formula & space group & case & method & remark & result \\
\hline
sinoite (Si2ON2) & - & Ba(Si) defect, Δμ_i = 0 for all elements, relative to the elemental phases & r2SCAN with HSE06 band edges & not converged with the cell's size; not checked against measurements & defect formation energy E^f for a mid-gap Fermi level 5.70 eV; most stable charge state with the Fermi level at midgap -2 e \\
zinc-blende GeSi & F-43m & Mg(Ge) defect, Δμ_i = 0 for all elements, relative to the elemental phases & HSE06 hybrid DFT & not checked against measurements & defect formation energy E^f for a mid-gap Fermi level 2.58 eV; most stable charge state with the Fermi level at midgap -1 e; formation energy in the 0 charge state with the Fermi level at the valence band maximum 2.67 eV; formation energy in the -1 charge state with the Fermi level at the valence band maximum 3.12 eV; formation energy in the -2 charge state with the Fermi level at the valence band maximum 3.78 eV \\
rhombohedral MoS2 & - & Fe(Mo) defect, Δμ_i = 0 for all elements, relative to the elemental phases & rev-vdW-DF2 with HSE06 band edges & not checked against measurements & defect formation energy E^f for a mid-gap Fermi level 3.06 eV; most stable charge state with the Fermi level at midgap 0.00 e \\
AlIn3As4 & P-43m & Ga(Al) defect, ordered structure, atoms exchanged with the bulk elements & rev-vdW-DF2 with HSE06 band edges & not checked against measurements & defect formation energy E^f for a mid-gap Fermi level 0.40 eV; most stable charge state with the Fermi level at midgap 0.00 e \\
monoclinic HfO2 & P21/c & Na(Hf) defect, Δμ_i = 0 for all elements, relative to the elemental phases & HSE06 hybrid DFT & a hybrid suits this metal reservoir poorly; not checked against measurements & defect formation energy E^f for a mid-gap Fermi level 7.74 eV; most stable charge state with the Fermi level at midgap -3 e; formation energy in the +1 charge state with the Fermi level at the valence band maximum 10.89 eV; formation energy in the 0 charge state with the Fermi level at the valence band maximum 11.57 eV; formation energy in the -1 charge state with the Fermi level at the valence band maximum 13.02 eV; formation energy in the -3 charge state with the Fermi level at the valence band maximum 16.26 eV \\
ZnTe & F-43m & interstitial Ti, with the pure elements as reservoirs & rev-vdW-DF2 with HSE06 band edges & a lower state may be missing; not checked against measurements & defect formation energy E^f for a mid-gap Fermi level 1.71 eV; most stable charge state with the Fermi level at midgap 1 e \\
wurtzite CdSe & P63mc & S on Se's site, with the pure elements as reservoirs & rev-vdW-DF2 with HSE06 band edges & not checked against measurements & defect formation energy E^f for a mid-gap Fermi level -0.17 eV; most stable charge state with the Fermi level at midgap 0.00 e \\
B4C & Cm & F(C) defect, Wyckoff 2a site with 4 B neighbours, mean distance 1.56 Å, chemical potentials set to the elemental phases & HSE06 hybrid DFT & not checked against measurements & defect formation energy E^f for a mid-gap Fermi level 1.34 eV; most stable charge state with the Fermi level at midgap -1 e; formation energy in the +1 charge state with the Fermi level at the valence band maximum -0.24 eV; formation energy in the -1 charge state with the Fermi level at the valence band maximum 3.24 eV \\